amorphous InGaZnO4 quenched at 3 K/ps, O atom (bonded to 2 In and 1 Zn at 1.85 to 2.10 Å), quenched, defect-free, sample ID 5 / r2SCAN with semicore states (remark: such values missed their lab check; a learned potential made the glass) / ¹⁷O QCC (C_Q) 4.32 MHz
amorphous In-Ga-Zn oxide (In:Ga:Zn = 3:1:2), Ga atom (neighbours O at 1.83, 1.84 and 1.85 Å; H at 1.60 Å; nearest metal Ga at 3.10 Å; 1.6 Å from the defect) at an O vacancy holding two H (charge +2; as one H on metal and a hydroxyl; the missing O was bonded to 2 In and 1 Ga; nearest metals Ga at 1.8 Å, In at 2.2 Å, In at 2.4 Å, Ga at 3.4 Å and Zn at 3.5 Å) / HSE06 on r2SCAN geometries (remark: such values missed their lab check; a learned potential made the glass) / ⁷¹Ga quadrupolar coupling constant C_Q 6.4 MHz / quadrupolar asymmetry 0.64
Co(CH3CH(CH3)NC(CH2)NCH(CH3)CH3)(iPr-amd) adsorbed on Si-terminated CoSi2(111), iPr-amd: N,N'-diisopropylacetamidinate / rev-vdW-DF2 (remark: this method missed its lab check) / E_form using solid Co and CH4, NH3 and H2 gases as references 12.22 eV
fcc Ir(100) with a single Ta adatom per supercell, cell cross-section parallel to the surface: 118 Å² / DFT (r2SCAN) (remark: not checked against measurements) / k∥-conserving fraction of electron reflection 0.71 / fraction of electron reflection that is interband 0.28